{"formula": "Bi3SbPO4Cl", "sg": "Cm", "case": "ε_biax = +2.4% in the (001) plane, all other strains zero", "xc": "DFT-PBE", "avg. NN distance rNN [angstrom]": 2.346, "min. Bi–1NN distance [angstrom]": 2.149, "longest Bi bond length in the first coordination shell [angstrom]": 2.377}
{"formula": "AlB2-type VB2", "sg": "P6/mmm", "case": "-3% biaxial strain in the (0001) plane, other dimensions held", "xc": "DFT-PBE", "avg. NN distance rNN [angstrom]": 1.872, "min. B–1NN distance [angstrom]": 1.678, "longest B bond length in the first coordination shell [angstrom]": 1.678}
{"formula": "In2PbP2", "sg": "Cmcm", "case": "fixed Au2PbP2 cell", "xc": "DFT-PBEsol", "avg. NN distance rNN [angstrom]": 2.510, "In-site bond length averaged over the 2 nearest neighbours [angstrom]": 2.651}
{"formula": "Cs2PdI2F4", "sg": "C2/m", "case": "+2.4% biaxial strain in the (010) plane, other dimensions held", "xc": "DFT-PBE", "avg. NN distance rNN [angstrom]": 2.405, "min. I–1NN distance [angstrom]": 2.869, "longest I bond length in the first coordination shell [angstrom]": 3.097}
{"formula": "ordered W0.5Mo0.5N", "sg": "Pnnm", "case": "ε_biax = +1.6% in the (001) plane, all other strains zero", "xc": "DFT-PBE", "avg. NN distance rNN [angstrom]": 2.208, "min. Mo–1NN distance [angstrom]": 2.210, "longest Mo bond length in the first coordination shell [angstrom]": 2.217}
{"formula": "ordered MoS0.5Se1.5", "case": "atomically thin sheet, both in-plane lattice constants changed by +1.6%", "xc": "DFT-r2SCAN", "avg. NN distance rNN [angstrom]": 2.480, "distance between the outermost atomic planes [angstrom]": 3.331, "min. Se–1NN distance [angstrom]": 2.537, "longest Se bond length in the first coordination shell [angstrom]": 2.555}
{"formula": "ordered SnS0.5Se0.5", "case": "atomically thin sheet", "xc": "DFT-PBEsol", "avg. NN distance rNN [angstrom]": 2.627, "distance between the outermost atomic planes [angstrom]": 2.760, "unit-cell parameter a [angstrom]": 4.136, "b [angstrom]": 4.227, "average distance from the Sn site to its first coordination shell [angstrom]": 2.827}
{"formula": "Ga2AlP2Sb", "sg": "Imm2", "case": "ε_biax = -2.25% in the (001) plane, all other strains zero", "xc": "DFT-PBEsol", "avg. NN distance rNN [angstrom]": 2.388, "min. Ga–1NN distance [angstrom]": 2.353, "longest Ga bond length in the first coordination shell [angstrom]": 2.545}
{"formula": "HfNb4N5", "sg": "I4/m", "case": "sheared by +4.5% between the [001] and [100] axes", "xc": "DFT-PBE", "avg. NN distance rNN [angstrom]": 2.185, "min. N–1NN distance [angstrom]": 2.182, "longest N bond length in the first coordination shell [angstrom]": 2.355}
{"formula": "Sc2PtCdZn2", "sg": "Amm2", "case": "sheared by +1.2% between the [100] and [010] axes", "xc": "DFT-PBEsol", "avg. NN distance rNN [angstrom]": 2.680, "min. Zn–1NN distance [angstrom]": 2.556, "longest Zn bond length in the first coordination shell [angstrom]": 3.149}
{"formula": "CeAlSn", "sg": "I4_1md", "case": "ε_biax = -2.4% in the (001) plane, all other strains zero", "xc": "DFT-PBEsol", "avg. NN distance rNN [angstrom]": 2.775, "min. Ce–1NN distance [angstrom]": 3.260, "longest Ce bond length in the first coordination shell [angstrom]": 3.413}
{"formula": "L12 PtCu3", "case": "fixed PtNi3 cell", "xc": "DFT-PBE", "avg. NN distance rNN [angstrom]": 2.584, "Cu-site bond length averaged over the 12 nearest neighbours [angstrom]": 2.584}
{"formula": "LaYV2O6", "sg": "Pmn21", "case": "+3% shear strain between [001] and [100]", "xc": "DFT-PBEsol", "avg. NN distance rNN [angstrom]": 2.049, "min. V–1NN distance [angstrom]": 1.971, "longest V bond length in the first coordination shell [angstrom]": 2.014}
{"formula": "AsSbI6", "case": "atomically thin sheet", "xc": "DFT-PBEsol", "avg. NN distance rNN [angstrom]": 2.874, "distance between the outermost atomic planes [angstrom]": 3.414, "unit-cell parameter a [angstrom]": 7.278, "As-site bond length averaged over the 6 nearest neighbours [angstrom]": 2.855}
{"formula": "GeSi7C8", "sg": "Pm", "case": "on the lattice of SnSi7C8", "xc": "DFT-r2SCAN", "avg. NN distance rNN [angstrom]": 1.914, "Ge-site bond length averaged over the 4 nearest neighbours [angstrom]": 1.980}
{"formula": "MnPd2Li", "sg": "Fm-3m", "case": "on the lattice of MnPd2Sb", "xc": "DFT-PBEsol", "avg. NN distance rNN [angstrom]": 2.757, "Li-site bond length averaged over the 8 nearest neighbours [angstrom]": 2.757}